{"compound": "intermetallic NbNi2Pt8", "space_group": "C2/m, monoclinic", "method": "DFT-r2SCAN", "Nb 4d PDOS per atom integrated over occupied states": 4.0, "Nb 4d-band center vs. EF (occupied states) [eV]": -3.78, "Ni 3d PDOS per atom integrated over occupied states": 8.7, "Ni 3d-band center vs. EF (occupied states) [eV]": -2.04, "Pt 5d PDOS per atom integrated over occupied states": 8.9, "Pt 5d-band center vs. EF (occupied states) [eV]": -3.65}